Simulation summary

strontium nickel rhodium oxide (Sr2NiRhO6) (space group I4/m)
functional: r2SCAN+U
elastic tensor component C11: 236 GPa
elastic tensor component C12: 84.7 GPa
elastic tensor component C13: 118 GPa
elastic tensor component C33: 217 GPa
elastic tensor component C44: 39.5 GPa
elastic tensor component C66: 65.3 GPa

scheelite-type zirconium orthogermanate
functional: r²SCAN
elastic tensor component C11: 421 GPa
elastic tensor component C12: 179 GPa
elastic tensor component C13: 140 GPa
elastic tensor component C33: 320 GPa
elastic tensor component C44: 79.4 GPa
elastic tensor component C66: 108 GPa

thallium scandium selenide (TlScSe2) (space group R-3m)
functional: r2SCAN+rVV10
elastic tensor component C11: 90.9 GPa
elastic tensor component C12: 26.0 GPa
elastic tensor component C13: 32.6 GPa
elastic tensor component C33: 93.7 GPa
elastic tensor component C44: 32.4 GPa
elastic tensor component C14: 12.4 GPa

WSb3(PO4)6 (space group R3)
functional: r2SCAN+U
elastic tensor component C15: 7.7 GPa

C12H17NOZn (space group P-1)
functional: r2SCAN+rVV10
elastic tensor component C44: 9.6 GPa
elastic tensor component C55: 5.2 GPa
elastic tensor component C66: 4.7 GPa
elastic tensor component C14: -0.4 GPa
elastic tensor component C15: -2.1 GPa
elastic tensor component C16: 0.8 GPa

barium zirconium titanium oxide (Ba3Zr2TiO9) (space group P-3m1)
functional: r²SCAN
elastic tensor component C11: 307 GPa
elastic tensor component C12: 98.8 GPa
elastic tensor component C13: 101 GPa
elastic tensor component C33: 303 GPa
elastic tensor component C44: 107 GPa
elastic tensor component C14: -4.0 GPa

C6H4ClCu2N5 (space group Cc)
functional: r2SCAN+rVV10
elastic tensor component C46: 3.3 GPa

La-Pd-Zn compound La2PdZn5 (space group Cmcm)
functional: r²SCAN
elastic tensor component C44: 18.7 GPa
elastic tensor component C55: 33.5 GPa
elastic tensor component C66: 8.1 GPa

Ag-Au-Zn compound AgAu8Zn2 (space group C2/m)
functional: r²SCAN
elastic tensor component C44: 27.5 GPa
elastic tensor component C55: 15.3 GPa
elastic tensor component C66: 38.5 GPa
elastic tensor component C15: -3.4 GPa
elastic tensor component C25: 5.2 GPa
elastic tensor component C35: 2.5 GPa

La-Y-Ag compound LaY5Ag4 (space group P4/mmm)
functional: r²SCAN
elastic tensor component C11: 89.9 GPa
elastic tensor component C12: 42.9 GPa
elastic tensor component C13: 38.7 GPa
elastic tensor component C33: 75.1 GPa
elastic tensor component C44: 32.2 GPa
elastic tensor component C66: 26.8 GPa

Rh-Pt-Cu compound RhPt2Cu (space group Cmmm)
functional: r²SCAN
elastic tensor component C44: 127 GPa
elastic tensor component C55: 71.0 GPa
elastic tensor component C66: 122 GPa

titanium niobium silicide (TiNb2Si6) (space group C222)
functional: r²SCAN
elastic tensor component C11: 372 GPa
elastic tensor component C12: 53.8 GPa
elastic tensor component C13: 63.0 GPa
elastic tensor component C22: 354 GPa
elastic tensor component C23: 79.4 GPa
elastic tensor component C33: 448 GPa

Sc4SnGeC2 (space group P-6m2)
functional: r²SCAN
elastic tensor component C11: 209 GPa
elastic tensor component C12: 63.9 GPa
elastic tensor component C13: 43.2 GPa
elastic tensor component C33: 224 GPa
elastic tensor component C44: 67.4 GPa

C12H15ClN2OS (space group P-1)
functional: r2SCAN+rVV10
elastic tensor component C24: -1.0 GPa
elastic tensor component C25: -0.7 GPa
elastic tensor component C26: 0.7 GPa
elastic tensor component C34: 4.6 GPa
elastic tensor component C35: -1.0 GPa
elastic tensor component C36: -3.7 GPa

Ca-Ni-Zn compound Ca2Ni15Zn2 (space group R-3m)
functional: r²SCAN
elastic tensor component C11: 243 GPa
elastic tensor component C12: 102 GPa
elastic tensor component C13: 89.1 GPa
elastic tensor component C33: 283 GPa
elastic tensor component C44: 63.0 GPa
elastic tensor component C14: -3.1 GPa

tantalum niobium vanadium oxide (TaNbV2O6) (space group R3)
functional: r2SCAN+U
elastic tensor component C11: 250 GPa
elastic tensor component C12: 122 GPa
elastic tensor component C13: 156 GPa
elastic tensor component C33: 264 GPa
elastic tensor component C44: 105 GPa
elastic tensor component C14: -25.5 GPa